First-principles data

ωB97M-V//r²SCAN+rVV10 gives the reaction Zr* + 4 F* + 2 PEt3(g) → Zr vacancy + ZrF4(PEt3)2(g) at a top Zr atom (originally bonded to 6 F; already out on the surface, 6.4 Å from its lattice site) on fluorinated monoclinic ZrO2(-111), with 18.0 F per nm² (in a rebuilt form of the surface, 1.33 nm² cell) (remark: not checked against measurements; the surface has many rebuilt forms, and lower ones may exist; the surface is metastable, as it has a lower form) a net reaction energy per atom removed of 0.74 eV.
r²SCAN+rVV10 gives the reaction Mg* + 2 F* + en(g) → Mg vacancy + MgF2(en)(g) (en = ethylenediamine) at a top Mg atom (originally bonded to 5 F) on MgF2(110) (1.58 nm² cell) (remark: not checked against measurements) a net reaction energy per atom removed of 4.06 eV.
r²SCAN+rVV10 gives the reaction Ni* + 2 Cl* + 2 PEt3(g) → NiCl2(PEt3)2(g) at the added Ni atom (originally bonded to 4 Cl) on NiCl<sub>2</sub>(10-14) plus one NiCl<sub>2</sub> unit (surface area of 1.44 nm² per cell) (remark: not checked against measurements; another spin state is close in energy) a net reaction energy per atom removed of -2.06 eV.
r²SCAN+rVV10 gives the reaction Zn* + 2 F* + 2 HCOOH(g) → Zn(HCOO)2(g) + 2 HF(g) at the added Zn atom (originally bonded to 5 F) on ZnF2(110) with one added ZnF2 unit (1.65 nm² cell) (remark: this method missed its lab check on which materials etch) a net reaction energy per atom removed of 2.04 eV.
RPBE//r²SCAN+rVV10 gives the reaction Al* + 3 F* + 2 THF(g) → Al vacancy + AlF3(THF)2(g) at a top Al atom (originally bonded to 6 F) on sixfold-coordinated site on the α-AlF<sub>3</sub> (01-12) surface (surface area of 1.92 nm² per cell) (remark: not checked against measurements) a net reaction energy per atom removed of 1.91 eV.